Relaxed structures from a DFT study of the gas-phase ligand exchange Rh(CH3)2Cl + Al(CH3)3 → Rh(CH3)3 + Al(CH3)2Cl

They can include metastable forms and fragments. Learned potentials proposed many of the starting structures.

A free molecule (2 C, 1 Cl, 6 H and 1 Rh atoms, singlet), relaxed in ωB97X-D3(BJ):
10
pbc="F F F"
Rh -1.009 0.469 0.255
C -0.573 -1.134 -0.794
H -0.49 -1.966 -0.066
H -1.408 -1.327 -1.491
H 0.363 -1.032 -1.361
C 0.761 0.725 1.069
H 1.581 0.672 0.338
H 0.773 1.711 1.566
H 0.871 -0.079 1.824
Cl -0.869 1.961 -1.34

An intermediate (1 Al, 5 C, 1 Cl, 15 H and 1 Rh atoms, singlet), relaxed in ωB97X-D3(BJ):
23
pbc="F F F"
Rh -1.117 0.045 0.234
C -1.766 -0.554 2.024
H -1.292 0.046 2.818
H -1.624 -1.625 2.236
H -2.854 -0.339 2.018
C -1.669 -1.7 -0.579
H -1.122 -1.888 -1.519
H -2.748 -1.596 -0.816
H -1.548 -2.572 0.083
Cl -0.317 2.372 1.085
Al 0.922 1.247 -0.334
C 2.824 1.606 -0.307
H 3.392 0.873 -0.903
H 3.228 1.593 0.719
H 3.035 2.604 -0.727
C -0.135 0.97 -1.981
H 0.401 0.286 -2.659
H -0.206 1.96 -2.463
H -1.181 0.601 -1.947
C 0.691 -0.816 0.671
H 0.46 -1.799 1.099
H 1.278 -0.284 1.446
H 1.347 -1.029 -0.199

The reactants' complex (1 Al, 5 C, 1 Cl, 15 H and 1 Rh atoms, singlet), relaxed in ωB97X-D3(BJ):
23
pbc="F F F"
Rh 0.663 -0.803 0.312
C 1.143 -2.425 -0.748
H 1.183 -3.251 -0.009
H 0.355 -2.633 -1.489
H 2.113 -2.35 -1.26
C 2.573 -0.615 0.86
H 3.289 -0.857 0.062
H 2.758 0.411 1.215
H 2.704 -1.327 1.699
Cl 0.963 0.562 -1.485
Al -0.989 1.02 -0.268
C -1.815 -0.809 -0.353
H -1.387 -1.753 0.044
H -2.754 -0.684 0.217
H -2.076 -1.028 -1.401
C -0.143 1.302 1.533
H 0.486 2.206 1.487
H 0.447 0.566 2.117
H -1.012 1.52 2.181
C -1.97 2.505 -1.057
H -2.274 2.288 -2.094
H -2.89 2.727 -0.488
H -1.368 3.428 -1.075
